Simulation summary

RPBE//rev-vdW-DF2 run on AlH2Cl on Ru(0001) (remark: the same calculation in rev-vdW-DF2 missed its lab check) finished: chemisorption or physisorption energy (negative if bound) = -2.94 eV, formation energy referenced to solid Al and gas-phase HCl and H2 = -3.15 eV
r²SCAN+rVV10//rev-vdW-DF2 run on SiCl2CH2CHCH2* decomposition to CH2CHCH2* + SiCl2* on an Si-terminated PtSi(011) slab with axes labelled so that b < a < c (remark: the same calculation in rev-vdW-DF2 missed its lab check) finished: forward activation barrier from the adsorbed reactant = 1.33 eV
PBE0-D3(BJ)//ωB97X-D3(BJ) run on gas-phase dissociative ionization e⁻ + BEtCl → BEt + Cl⁺ + 2 e⁻ (remark: not checked against measurements) finished: thermochemical threshold at 0 K = 17.39 eV
LAK on r²SCAN geometries run on amorphous Ga-Zn oxide (Ga:Zn = 1:1), O atom (bonded to 1 Ga and 2 Zn; 3.99 Å from the defect) at an O vacancy (charge +2; the missing O was bonded to 2 Ga and 1 Zn; nearest metals Ga at 1.9 Å, Ga at 2.0 Å, Zn at 2.2 Å, Zn at 3.1 Å and Ga at 3.2 Å) (remark: such values missed their lab check; a learned potential made the glass) finished: NQCC C_Q for ¹⁷O = -3.65 MHz
RPBE run on molybdenum (space group Im-3m), interstitial oxygen (remark: not checked against measurements) finished: relative formation energy of O (most stable site = 0) = 0.00 eV
TASK on r²SCAN geometries run on Ge:Bi (Fd-3m, [Bi] = 6.8×10²⁰ cm⁻³, 1.56% of Ge sites), neutral dopants arranged periodically, fixed undoped r2SCAN cell, without spin-orbit interaction, Ec evaluated at L (remark: not checked against measurements) finished: change in energy on doping of the lowest level arising from the conduction band edge splitting = -0.288 eV, spectral weight carried by the lowest level arising from the conduction-band-edge splitting = 19 %, conduction band edge shift ΔEc on doping (second-lowest split level) = -0.039 eV, CB-edge spectral weight in the 2nd-lowest split level = 74 %
optB88-vdW//rev-vdW-DF2 run on cyclopentadiene (C5H6) on the mixed Si/Ti termination of Ti5Si3(0001) (remark: the same calculation in rev-vdW-DF2 missed its lab check; the program warned about an electronic state) finished: chemisorption or physisorption energy (negative if bound) = -2.10 eV, reaction energy of formation from gaseous CH4 and gaseous H2 = 3.88 eV
HSE06 on r²SCAN geometries run on low-density amorphous InGaZnO4 (5.24 g/cm³), O atom (bonded to 2 In and 2 Ga; 2.92 Å from the defect) at an O vacancy holding one H (charge -1; as H on metal; the missing O was bonded to 2 In and 2 Zn; nearest metals Zn at 2.1 Å, In at 2.2 Å, In at 2.3 Å, Zn at 2.3 Å and Ga at 3.4 Å) (remark: such values missed their lab check; a learned potential made the glass; it may ionize in a larger cell; metals trap two of the electrons, and in HSE06 such forms are almost never as stable as charge +1; the sign means little, as η is near 1) finished: NQCC C_Q for ¹⁷O = -2.76 MHz
harmonic transition-state theory on RPBE//rev-vdW-DF2 run on the reaction Si(CH3)3* → Si(CH3)2* + CH3* on Ir(111) finished: log10 k_fwd (s⁻¹) at 200 °C = 7.9, log10 k_fwd (s⁻¹) at 300 °C = 8.7, log10 k_fwd (s⁻¹) at 400 °C = 9.3, log10 of the reverse rate constant in s⁻¹ at 300 °C, per site at unit coverages = 4.1
LC-ωPBE-D3(BJ)/SMD//B3LYP-D4 run on Si–N bond cleavage by H3PO4 at Si(OH)2-NH in the Si(OH)2NH(SiH2NH)2 ring (silicon nitride cluster model) in aqueous solution, with 3 extra explicit water molecules and 1 M etchant, via an associative route (remark: this method missed its lab check; ωB97M-V's Si-N barriers are far below those from measured etch rates) finished: activation free energy at 25 °C (largest rise from the reactants or any earlier minimum) = 28.1 kJ/mol, log10 k (Eyring, per bond, k in s⁻¹, 25 °C, 1 M etchant) = 7.9
optB88-vdW//rev-vdW-DF2 run on Al(CH3)3Br adsorbed on the Al/Sc-terminated Al3Sc(111) surface (remark: the same calculation in rev-vdW-DF2 missed its lab check; an adsorbate has partly split) finished: formation energy taking Al(s), HBr(g), CH4(g) and H2(g) as the reference states = -0.86 eV
PBE0-D3(BJ)//ωB97X-D3(BJ) run on reaction TiHCl2(g) + e⁻ → TiHCl⁺(g) + Cl(g) + 2e⁻ (remark: not checked against measurements) finished: thermochemical threshold at 0 K = 12.41 eV
DD-PBE0 on HSE06 geometries run on alpha-quartz silica (space group P3221), oxygen monovacancy paired with a carbon atom occupying a silicon lattice site, defect charge -1, electron spin 1/2, point symmetry ~C1 finished: spin population summed over all C atoms = 0.72 electrons, spin population summed over all O atoms = 0.21 electrons, spin population summed over all Si atoms = 0.07 electrons
ωB97M-V/C-PCM//B3LYP-D4 run on aqueous oxidation of the Si-Si bond of SiH3-SiH3 (a cluster model of silicon) by H2O2 with NH3, 3 extra explicit H2O, preassociated etchant at 1 mol/L, multistep oxidation (remark: this method missed its lab check) finished: activation free energy at 25 °C (largest rise from the reactants or any earlier minimum) = 87.3 kJ/mol, log10 of the per-bond transition state theory rate in s⁻¹ at 25 °C with 1 M preformed etchant complex = -2.5
ωB97M-V/SMD//B3LYP-D4 with 12 explicit outer waters run on aqueous equilibrium [GeF3(OH)2]⁻ + HF ⇌ [GeF4(OH)(H2O)]⁻ (remark: not checked against measurements, and ωB97M-V/SMD's mean absolute error on binding constants is 1.8 log units) finished: base-10 logarithm of the equilibrium constant at 25 °C = 5.6, standard reaction Gibbs energy at 25 °C = -31.8 kJ/mol
r²SCAN run on niobium carbide (space group Fm-3m), ruthenium atom occupying a carbon lattice site finished: Ru Bader charge = -1.20 e, magnetic moment on the Ru atom = 0.0 Bohr magnetons, V_rel = 12.2 Å^3, minimum Ru-Nb distance = 2.43 Å
r²SCAN run on tetragonal P42/nmc HfO2 with Ca substituting 3.12% of the cation sites and charge-compensating vacancies on 1.56% of the O sites, Hf31CaO63 SQS supercell, one configuration, matched to the polar phase's (111) plane at +1% biaxial strain, own lowest-energy orientation (remark: not checked against measurements; the tetragonal cell is distorted, and is tetragonal only on average) finished: shortest cell edge in the pseudocubic setting = 5.071 Å, second-longest pseudocubic lattice parameter = 5.105 Å, longest pseudocubic lattice constant = 5.190 Å
r²SCAN run on W (space group Im-3m), free-standing 1.01 nm diameter [100] nanowire, 16 atoms per repeat (remark: not checked against measurements) finished: E − E_bulk per atom at 0 K = 1.488 eV per atom, excess energy normalized by the nominal surface area at 0 K = 3.78 J/m2
HSE06 on r²SCAN geometries run on amorphous In-Ga-Zn oxide (In:Ga:Zn = 1:1:4), Zn atom (neighbours O at 1.89, 2.01 and 2.46 Å; nearest metal Zn at 2.87 Å; 1.51 Å from the defect) with the most spin in its sphere at an O vacancy holding one H (charge 0; as H on metal; the missing O was bonded to 4 Zn; nearest metals Zn at 1.5 Å, Zn at 2.3 Å, Zn at 2.9 Å, Zn at 3.1 Å and Zn at 3.2 Å) (remark: a learned potential made the glass; it may ionize in a larger cell; this form is never the stable one in HSE06) finished: site-projected s spin magnetisation (PAW sphere) = 0.129 electrons, spin-up minus spin-down p occupancy of the atom's PAW sphere = 0.061 electrons, l = 2 spin population in the atom's PAW augmentation sphere = -0.001 electrons
harmonic transition-state theory on r²SCAN+rVV10//rev-vdW-DF2 run on CH2C(CH2)NCHC* → CH2C(CH2)N* + CHC* reaction on nickel-terminated δ-Ni2Si(100) (axes b < a < c) (remark: the same calculation in rev-vdW-DF2 missed its lab check on barriers; the surface itself rearranges) finished: log10 k_fwd (s⁻¹) at 200 °C = -0.5, log10 k_fwd (s⁻¹) at 300 °C = 2.0, log10 k_fwd (s⁻¹) at 400 °C = 3.7
optB88-vdW//rev-vdW-DF2 run on the reaction MoO2Cl2* → MoOCl2* + O* on Mo/N-terminated β-Mo2N(001) (remark: the same calculation in rev-vdW-DF2 missed its lab check; it probably has a faster way to split) finished: forward activation barrier from the adsorbed reactant = 1.66 eV, TS energy vs. gas-phase reactant = -3.80 eV
scalar-relativistic r²SCAN run on isolated neutral Na–Ni atom pair, energy: CM frame, scattering: classical, potential: repulsive part, state: lowest found (remark: not checked against measurements) finished: σm at 100 eV = 2.66 Å², σm at 300 eV = 1.55 Å², σm at 1000 eV = 0.729 Å², σm at 3000 eV = 0.337 Å²
PBEsol ΔSCF on r²SCAN geometries run on zinc-blende SiGe (space group F-43m), vacancy of Ge next to interstitial O, an ordered alloy, charge 0, atom: Si with 1 O at 1.69 Å and 3 Ge at 2.39 to 2.53 Å, 1.7 Å from the defect (remark: such values missed their lab check; one k-point can split like atoms by about 0.3 eV; the frozen core may make Si's shifts 10 to 20% too large; less sure, as charge may have moved towards the hole) finished: ΔBE(Si 2p) vs. defect-free bulk = 0.91 eV
LDA run on tetragonal P42/nmc ZrO2 with Y substituting 6.25% of the cation sites and charge-compensating vacancies on 1.56% of the O sites, Zr30Y2O63 SQS supercell, one configuration, matched to the polar phase's (111) plane at -3% biaxial strain, own lowest-energy orientation (remark: not checked against measurements) finished: mean optical dielectric constant = 5.48